Within r²SCAN, a neutral In-site vacancy (V_In) in tetragonal InNiRh2B (space group #123) (30 atoms per supercell) is found to have a mean outward shift of the defect site's first shell of neighbours of 0.013 Å and a largest shift of a host atom of 0.044 Å.
A neutral Al antisite on the Ti site (Al_Ti) in tetragonal AlPt2TiSr (space group #119) (25 atoms per supercell) was studied in r²SCAN, where its mean outward shift of the defect site's first shell of neighbours equals 0.002 Å and its largest shift of a host atom equals 0.048 Å.
A neutral N-on-P antisite (site 2 of 4) in Ga6AlN3P4 (space group R3m) (56-atom cell) was studied in r²SCAN, where its mean outward shift of the defect site's first shell of neighbours equals -0.267 Å and its largest shift of a host atom equals 0.358 Å.
Within r²SCAN, a neutral Zn-site vacancy (V_Zn) in trigonal Zn2TlCsSb2 (space group #164) (24 atoms per supercell) is found to have a mean outward shift of the defect site's first shell of neighbours of -0.049 Å and a largest shift of a host atom of 0.167 Å.
A neutral O-site vacancy (V_O) in monoclinic Zn2Rb2OS2 (space group #12) (28 atoms per supercell) was studied in HSE06, where its mean outward shift of the defect site's first shell of neighbours equals -0.423 Å and its largest shift of a host atom equals 0.423 Å.
Within r²SCAN, a neutral B antisite on the Pt site (B_Pt) (6-fold site) in hexagonal Pt8LaBaB2 (space group #191) (36 atoms per supercell) is found to have a mean outward shift of the defect site's first shell of neighbours of -0.051 Å and a largest shift of a host atom of 0.102 Å.
A neutral Ga-site vacancy (V_Ga) in cubic GaSr3O (space group #221) (40 atoms per supercell) was studied in r²SCAN, where its mean outward shift of the defect site's first shell of neighbours equals 0.097 Å and its largest shift of a host atom equals 0.097 Å.
A neutral Sb antisite on the S site (Sb_S) (next to 1 Cu and 1 S) in monoclinic Cu2Ba3Rb2Sb2S10 (space group #12) (38 atoms per supercell) was studied in r²SCAN, where its mean outward shift of the defect site's first shell of neighbours equals 0.130 Å and its largest shift of a host atom equals 0.306 Å.